Compound & Symmetry & Case & Theory & Result \\
\hline
SrGa₇P & I4mm & wavelength: 532, thickness: 10 & PBEsol, for the best-conducting or the mean polarisation & lowest plasmon energy for the most conductive or the average polarisation 13.57 eV \\
CaNiGe & Pnma & - & r2SCAN meta-GGA & hyperbolic bandwidth 0.00 eV; metric chroma (C*) 8; L* 67; a* 5; color coordinate b* -6; lowest of the three principal plasma energies 3.04 eV \\